Simulation summary

DFT-r2SCAN gives La2Os3B5 [C2] a net magnetic moment μ of 0.00 μ_B/atom.
DFT-r2SCAN predicts that EuHfN2 [R-3m] has a net magnetic moment μ of 0.00 μ_B/atom.
DFT-r2SCAN gives LuB2C4 [Cmmm] a cell volume per atom of 9.7 Å³/atom.
DFT-r2SCAN predicts that Pr2NiGaO6 [P-1] has a D_calc of 7.35 g cm⁻³.